First-principles data

At the r2SCAN meta-GGA level, a defect pair of H at an interstitial site and a C substitutional on O in cubic In2O3 (q = -1) shows an In Bader charge averaged over 3 atoms located 2.2 Å from the center of the defect of 1.76 e, a Bader charge on a single O atom at 2.5 Å from the defect centre of -1.29 e, a Bader charge on a single O atom at 2.8 Å from the defect centre of -1.30 e, a Bader charge on a single In atom at 2.9 Å from the defect centre of 1.88 e, an O Bader charge averaged over 2 atoms located 2.9 Å from the center of the defect of -1.29 e and a Bader charge on a single In atom at 3.3 Å from the defect centre of 1.92 e. At the r2SCAN meta-GGA level, a native Zn interstitial in monoclinic InGaZnO4 (space group P2/m) (row-ordered Ga/Zn, charge state +2, at the In site coordinated by 6 O (2.17–2.23 Å)) (remark: metastable, as the same atoms form a lower defect) shows a Bader charge on a single In atom at 1.2 Å from the defect centre of 1.78 e, a Bader charge on a single Zn atom at 1.3 Å from the defect centre of 1.19 e, an O Bader charge averaged over 2 atoms located 2.1 Å from the center of the defect of -1.27 e, a Bader charge on a single O atom at 2.3 Å from the defect centre of -1.28 e, an O Bader charge averaged over 2 atoms located 2.4 Å from the center of the defect of -1.25 e and a Bader charge on a single O atom at 2.5 Å from the defect centre of -1.27 e. According to r2SCAN meta-GGA, an As substitutional on In in InP (charge +2, atom: In with 4 P at 2.54 to 2.65 Å, 4.2 Å from the defect) has a ground-state q_Bader(In) of 0.82 e and a change in In Bader charge relative to the perfect crystal of 0.00 e. According to r2SCAN on r2SCAN+rVV10 geometries, an In atom (bonded to 3 C, and to N of the surface) of intact adsorbed InMe3 on Si(100)-(2×1) with every dimer capped by one NH2 and one H, the NH2 groups aligned on one side of the row (coverage = 0.85/nm2) has a Bader atomic charge q(In) in the electronic ground state of 1.25 e, a QTAIM charge of In in the presence of the core hole, including the hole's charge of 1.60 e and a core-hole-induced increase in the adsorbate's Bader electron count (overestimates CT) of 0.15. At the r2SCAN meta-GGA level, amorphous SiO2 with one added In atom (charge state +1, averaged over cells) (remark: a learned potential made the glass) shows a Bader net charge qB of In at the initial site of the migration path of 0.92 e, a M_tot (initial state of migration) of 0 μB, a distance between In and the closest neighboring atom in the initial configuration for migration of 2.76 Å and a strain energy of the glass in the initial state of migration of 0.25 eV. According to r2SCAN+rVV10, In/h-BN (one In atom, pristine unsupported monolayer) (at its adsorption site) has a net Bader charge of In of 0.06 e, an In magnetic moment (Hirshfeld) of 0.81 μB, a total magnetization of 1 μB, a r_min(In–N) of 2.98 Å and a r_min(In–B) of 3.27 Å.